Computed values

bare tungsten(110), reaction Al(iBu)3 → Al(iBu)2* + iBu* (Al(iBu)3 = triisobutylaluminium) at a full inhibitor layer of aniline (bound by aniline → C6H6N* + ½ H2; 2.7 per nm²), 1.48 nm² cell, gas at 10 Pa by transition-state theory on rev-vdW-DF2//r²SCAN+rVV10 (remark: not checked against measurements; an unconfirmed saddle; with estimated vibrations) => log10(k/s⁻¹) from the adsorbed state at 250 °C -16.3
amorphous SiO2 with a methylated surface, used as a model of SiOCH, having 2.8 Si-CH3 and 1.4 OH per square nanometer, reaction O-H* + Ru(tmm)(CO)3 → O-Ru(CO)3(tmm·H)* (Ru(tmm)(CO)3 = tricarbonyl(trimethylenemethane)ruthenium) at a full inhibitor layer of (tert-butyl)(dimethylamino)dimethylsilane (bound by SiMe2(tBu)(NMe2) + H* → SiC6H15* + C2H7N; 0.7 per nm²), 1.45 nm² cell, gas at 10 Pa by transition-state theory on HSE06-D3(BJ)//r²SCAN+rVV10 (remark: not checked against measurements; one patch of a glass that a learned potential made; the slab may have a lower form; with estimated vibrations) => Arrhenius Ea of the reaction from the adsorbed state at 250 °C 1.87 eV, log10(k/s⁻¹) from the adsorbed state at 250 °C -4.9, base-10 logarithm of the reverse rate coefficient in s⁻¹ at 250 °C 4.5, log10 of the forward rate per site in s⁻¹ at 250 °C, ignoring the reverse reaction -13.2
bare copper(111), reaction C6H9* + H2O → BuCCH + OH* at a full inhibitor layer of 1-hexyne (bound by BuCCH → C6H9* + ½ H2; 6.1 per nm²), 1.48 nm² cell, gas at 10 Pa by transition-state theory on r²SCAN+rVV10 (remark: this method missed its lab check on layers' densities and losses; other bonds change too) => Arrhenius activation energy for desorption of the gaseous product at 250 °C 1.40 eV, log₁₀ of the Arrhenius prefactor for desorption of the gaseous reaction product, in s⁻¹, at 250 °C 19.8, log10 of the rate coefficient for desorption of the gaseous product in s⁻¹ at 250 °C 6.4
bare platinum(111), (ethylcyclopentadienyl)(pyrrolyl)ruthenium adsorbed, 1.07 nm² cell, gas at 10 Pa by transition-state theory on rev-vdW-DF2//r²SCAN+rVV10 (remark: this method missed its lab check on desorption; a lower, reacted state exists; its electronic state is in doubt) => log10 of the equilibrium fractional coverage by the intact molecule at 250 °C, ignoring reactions 0.0
bare ruthenium(0001), reaction Ru(tmm)(CO)3 → Ru(tmm)(CO)2* + CO* (Ru(tmm)(CO)3 = tricarbonyl(trimethylenemethane)ruthenium) at a full inhibitor layer of octylphosphonic acid (bound by OctPO3H2 → PC8H18O3* + ½ H2; 5.7 per nm²), 1.57 nm² cell, gas at 10 Pa by transition-state theory on rev-vdW-DF2//r²SCAN+rVV10 (remark: not checked against measurements; a surface atom is drawn up, over an unknown barrier; an inhibitor lifts off the surface, over an unknown barrier; from a constrained structure, not a true saddle; includes a rearrangement of the surface; other bonds change too; the final products' energy is unknown; the top may be a constrained point on the way into the layer; with estimated vibrations) => log10 of the net rate per site in s⁻¹ at 150 °C, ignoring competing reactions -90.0, log10 of the net rate per site in s⁻¹ at 250 °C, ignoring competing reactions -73.0, log10 of the net rate per site in s⁻¹ at 350 °C, ignoring competing reactions -61.5
amorphous HfO2 with 6.7 OH/nm², reaction HfCl4 → HfCl3* + Cl* at a full inhibitor layer of octylphosphonic acid (bound by OctPO3H2 + OH* → PC8H17O3* + H* + H2O; 5.0 per nm²), 1.19 nm² cell, gas at 10 Pa by transition-state theory on optB88-vdW//r²SCAN+rVV10 (remark: not checked against measurements; from a constrained structure, not a true saddle; one patch of a glass that a learned potential made; the reference layer relaxed to a lower form; with estimated vibrations) => log10(k/s⁻¹) from the adsorbed state at 250 °C -25.6
bare cobalt(0001), reaction [C4H7O]* + Ru(tmm)(CO)3 → [C4H7O]Ru(tmm)(CO)2* + CO (Ru(tmm)(CO)3 = tricarbonyl(trimethylenemethane)ruthenium) at a full inhibitor layer of butanal (bound by butanal → C4H7O* + ½ H2; 6.1 per nm²), less one molecule per cell,, 1.47 nm² cell, gas at 10 Pa by transition-state theory on optB88-vdW//r²SCAN+rVV10 (remark: not checked against measurements; a structure isn't fully relaxed; from a constrained structure, not a true saddle; the reference layer relaxed to a lower form; with estimated vibrations) => log10(k/s⁻¹) from the adsorbed state at 250 °C -23.6
rutile SnO2(110) with 4.7 nm⁻² terminal OH and 4.7 nm⁻² bridging OH, reaction O-[C3H9Si]* + Hf(NMe2)4 → O-Hf(NMe2)3* + [C3H9Si]NMe2 (Hf(NMe2)4 = tetrakis(dimethylamido)hafnium) at a full inhibitor layer of (dimethylamino)trimethylsilane (bound by SiMe3(NMe2) + H* → SiC3H9* + C2H7N; 2.3 per nm²), 1.29 nm² cell, gas at 10 Pa by transition-state theory on rev-vdW-DF2//r²SCAN+rVV10 (remark: not checked against measurements; a higher saddle may lie on the way; an unconfirmed saddle; may be too low, as electrons probably enter the slab's coarsely sampled conduction band; other bonds change too; sensitive to the slab's thickness; the true top may be higher; with estimated vibrations) => Arrhenius Ea of the reaction from the adsorbed state at 250 °C 1.84 eV, log10(k/s⁻¹) from the adsorbed state at 250 °C -7.9, base-10 logarithm of the reverse rate coefficient in s⁻¹ at 250 °C -13.5, log10 of the reaction probability per surface collision at 250 °C -22.6
disordered RuO2 layer on Ru(0001), with 3.8 OH per nm² (a model of ruthenium's native oxide), H2 adsorbed on a full inhibitor layer of acetylacetone (enol) (bound by Hacac + OH* → C5H7O2* + H2O; 2.5 per nm²), 1.57 nm² cell by transition-state theory on rev-vdW-DF2//r²SCAN+rVV10 (remark: r2SCAN+rVV10 missed its lab check on layers' densities and losses; its electronic state is in doubt; may be too slow, as its settled product isn't used; one patch of a glass that a learned potential made) => Arrhenius parameter Ea of molecular desorption at 250 °C 0.01 eV, log10(k_des/s⁻¹) for molecular desorption at 150 °C 12.7, log10(k_des/s⁻¹) for molecular desorption at 250 °C 12.8, log10(k_des/s⁻¹) for molecular desorption at 350 °C 12.8, log10(k_des/s⁻¹) for molecular desorption at 450 °C 12.8
wurtzite CoO(0001) with 5.7 bridging OH per nm² (a model of cobalt's native oxide), reaction Si(nPr)(OMe)3 → Si(nPr)(OMe)2* + OMe* (Si(nPr)(OMe)3 = trimethoxy(propyl)silane), 1.40 nm² cell, gas at 10 Pa by transition-state theory on r²SCAN+rVV10 (remark: this method missed its lab check on sticking probabilities; a higher saddle may lie on the way; a lower path may exist; includes a rearrangement of the surface; the product can fall back, so it assumes a further step that takes 1 s; with estimated vibrations) => log10 of the net rate per site in s⁻¹ at 150 °C, ignoring competing reactions 4.0, log10 of the net rate per site in s⁻¹ at 250 °C, ignoring competing reactions 1.9, log10 of the net rate per site in s⁻¹ at 350 °C, ignoring competing reactions -1.3, log10 of the net rate per site in s⁻¹ at 450 °C, ignoring competing reactions -3.6
clean, unfunctionalized surface of amorphous Al2O3, reaction Ru(tmm)(CO)3 → Ru(tmm)(CO)2* + CO (Ru(tmm)(CO)3 = tricarbonyl(trimethylenemethane)ruthenium) at a full inhibitor layer of aniline (bound by aniline → C6H6N* + H*; 2.7 per nm²), 1.11 nm² cell, gas at 10 Pa by transition-state theory on rev-vdW-DF2//r²SCAN+rVV10 (remark: not checked against measurements; an unconfirmed saddle; one patch of a glass that a learned potential made; with estimated vibrations) => log10(k/s⁻¹) from the adsorbed state at 250 °C -11.8
clean TiN (100) facet, reaction MoCl5 → MoCl4* + Cl* at a full inhibitor layer of pentanenitrile (bound by BuCN → C5H8N* + ½ H2; 2.8 per nm²), less one molecule per cell,, 1.78 nm² cell, gas at 10 Pa by transition-state theory on optB88-vdW//r²SCAN+rVV10 (remark: not checked against measurements; an unconfirmed saddle; its electronic state is in doubt; with estimated vibrations) => Arrhenius Ea of the reaction from the adsorbed state at 400 °C 0.44 eV, log10(k/s⁻¹) from the adsorbed state at 400 °C 9.9, base-10 logarithm of the reverse rate coefficient in s⁻¹ at 400 °C 8.4, log10 of the forward rate per site in s⁻¹ at 400 °C, ignoring the reverse reaction 4.1
amorphous MoO3 with an OH density of 4.1 nm⁻², as a model of native Mo oxide, reaction O-[C4H12NSi]* + HfCl4 → O-HfCl3* + [C4H12NSi]Cl at a full inhibitor layer of bis(dimethylamino)dimethylsilane (bound by SiMe2(NMe2)2 + H* → SiC4H12N* + C2H7N; 2.0 per nm²), 1.46 nm² cell, gas at 10 Pa by transition-state theory on optB88-vdW//r²SCAN+rVV10 (remark: not checked against measurements; an unconfirmed saddle; one patch of a glass that a learned potential made; with estimated vibrations) => log10 of the net rate per site in s⁻¹ at 150 °C, ignoring competing reactions -0.8, log10 of the net rate per site in s⁻¹ at 250 °C, ignoring competing reactions 0.1, log10 of the net rate per site in s⁻¹ at 350 °C, ignoring competing reactions 0.0
Si(100) (2×1) reconstructed surface with every dimer atom capped by one H, tetraisopropoxohafnium adsorbed, 2.36 nm² cell by transition-state theory on r²SCAN+rVV10 (remark: not checked against measurements) => log10(k_des/s⁻¹) for molecular desorption at 150 °C 11.6
bare NiAl(110), reaction C4H9S* → C4H9* + S* at a full inhibitor layer of butanethiol (bound by BuSH → C4H9S* + ½ H2; 6.5 per nm²), 0.92 nm² cell by RPBE//r²SCAN+rVV10 (remark: r2SCAN+rVV10 missed its lab check on layers' densities and losses; the products may lie far above their lowest places) => reaction energy with products adsorbed 0.82 eV
amorphous Ta2O5 (4.7 OH/nm²) after O-H* + RuCp2 → O-Ru(C5H5)* + CpH, reaction Ru(C5H5)* + H2 → RuH* + CpH, 1.27 nm² cell by optB88-vdW//r²SCAN+rVV10 (remark: not checked against measurements; from a constrained structure, not a true saddle; one patch of a glass that a learned potential made; the reference surface relaxed to a lower form; the slab has a lower form) => ΔE‡ relative to the separated reactants 0.36 eV
wurtzite-phase ZnO(0001) hydroxylated to a coverage of 5.6 bridge-bonded OH per nm², reaction O-H* + HfCl4 → O-HfCl3* + HCl at a full inhibitor layer of (dimethylamino)trimethylsilane (bound by SiMe3(NMe2) + H* → SiC3H9* + C2H7N; 2.8 per nm²), 1.44 nm² cell, gas at 10 Pa by transition-state theory on ωB97M-V//r²SCAN+rVV10 (remark: not checked against measurements; a surface atom is drawn up, over an unknown barrier; from a constrained structure, not a true saddle; other bonds change too; the polar slab has an unscreened field; the top may be a constrained point on the way into the layer; with estimated vibrations) => log10 of the net rate per site in s⁻¹ at 150 °C, ignoring competing reactions -3.0, log10 of the net rate per site in s⁻¹ at 250 °C, ignoring competing reactions -2.6, log10 of the net rate per site in s⁻¹ at 350 °C, ignoring competing reactions -2.2
bare Mo(110), reaction Ta(NtBu)(NMe2)3 → Ta(NtBu)(NMe2)2* + NMe2* (Ta(NtBu)(NMe2)3 = (tert-butylimido)tris(dimethylamido)tantalum) at a full inhibitor layer of aniline (bound by aniline → C6H6N* + ½ H2; 2.6 per nm²), 1.54 nm² cell, gas at 10 Pa by transition-state theory on rev-vdW-DF2//r²SCAN+rVV10 (remark: not checked against measurements; from a constrained structure, not a true saddle; with estimated vibrations) => log10(k/s⁻¹) from the adsorbed state at 250 °C -24.7
bare cubic TaN(100), distorted, reaction Mo(cht)(CO)3 → MoC10H8O3* (in which its C bonds to the surface's N; Mo(cht)(CO)3 = tricarbonyl(cycloheptatriene)molybdenum), 1.54 nm² cell, gas at 10 Pa by transition-state theory on r²SCAN+rVV10 (remark: this method missed its lab check on sticking probabilities; a structure isn't fully relaxed; its electronic state is in doubt; the adsorbed molecule has a nearly broken bond; the ideal slab's distortion is peculiar to this cell; the product can fall back, so it assumes a further step that takes 1 s; with estimated vibrations) => log10 of the net rate per site in s⁻¹ at 150 °C, ignoring competing reactions -6.1, log10 of the net rate per site in s⁻¹ at 250 °C, ignoring competing reactions -2.4, log10 of the net rate per site in s⁻¹ at 350 °C, ignoring competing reactions -1.1, log10 of the net rate per site in s⁻¹ at 450 °C, ignoring competing reactions -0.9